Simulation summary

Formula & Symmetry & Functional & Remark & B$_{0}$ [GPa] & experiment \\
\hline
RbTl2F7 & Cmmm & GGA-PBEsol & - & 58 & - \\
fcc Pt & - & EAM (force field) & - & 237 & bulk modulus = 279 GPa \\
MgTi$_{2}$Pt$_{2}$ & P4/mbm, no. 127 & EAM (force field) & doubtful: it relaxed to a cell whose proportions differ from the given one's by over 8% & 121 & - \\
La$_{3}$YSn$_{4}$ & Cm, no. 8 & r2SCAN meta-GGA & - & 61 & - \\
ordered Mg$_{0.5}$Zn$_{0.5}$S & Cm, no. 8 & r2SCAN meta-GGA & - & 69 & - \\
Mg6CdZnO8 & C2/m & MACE-MPA-0 (machine-learned potential) & - & 147 & - \\
HgTlInPbBr$_{4}$ & Cm, no. 8 & GGA-PBEsol & - & 20 & - \\
HfZr$_{5}$In$_{6}$ & Immm, no. 71 & GGA-PBEsol & - & 105 & - \\
InAlTeS2 & Cm & rVV10 & - & 34 & - \\
CaPdAl$_{2}$Si & Fmm2, no. 42 & r2SCAN meta-GGA & - & 92 & - \\
ordered Rb$_{0.8}$K$_{0.2}$F & I4/m, no. 87 & GGA-PBEsol & - & 30 & - \\
YCo$_{2}$Ga$_{2}$ & P4/nmm, no. 129 & GGA-PBEsol & - & 131 & - \\
ordered GaTa$_{0.25}$Nb$_{0.75}$O$_{4}$ & C2, no. 5 & MACE-MPA-0 (machine-learned potential) & - & 178 & - \\
Ge$_{3}$SeTe$_{2}$ & P3m1, no. 156 & PET-MAD-S 1.6 (machine-learned potential) & - & 32 & - \\
SrRhGa$_{3}$ & I4mm, no. 107 & PET-MAD-S 1.6 (machine-learned potential) & - & 66 & - \\
Cs$_{2}$InBr$_{5}$ & P4/mmm, no. 123 & B3LYP & - & 8 & - \\